DFT results

ZnPb2Sn2Te5 [Imm2] by DFT-PBEsol -> E_f -0.27 eV/atom
Mg2PbS3 [P-3m1] by hybrid DFT (HSE06) (remark: doubtful: it includes the strain energy of another functional's geometry) -> E_f -1.17 eV/atom
Rb2KPdCl4F2 [C2/m] by DFT (r2SCAN) -> E_f -1.88 eV/atom
Sc2Pd2Zn [Immm] by optB88-vdW (remark: doubtful: it includes the strain energy of another functional's geometry) -> E_f -0.76 eV/atom
Mg2HgS3 [Cc] by DFT (LDA) (remark: doubtful: it includes the strain energy of another functional's geometry) -> E_f -1.08 eV/atom
CuAs3O8 [C2/m] by DFT-PBEsol -> E_f -1.02 eV/atom
NaSbO2 [C2/c] by MACE-MPA-0+D3(BJ) (machine-learned potential) (remark: doubtful: it relaxed to a cell whose proportions differ from the given one's by over 8%) -> E_f -1.73 eV/atom
ZrW [Fd-3m] by hybrid DFT (HSE06) -> E_f 0.24 eV/atom